Calculations on an isolated O₂ molecule on defect-free, free-standing hexagonal bilayer SiO₂ (TS geometry for crossing the membrane) with r2SCAN+rVV10 (remark: within the noise) yield a magnitude of the imaginary frequency along the path for a fixed sheet of 79 cm-1.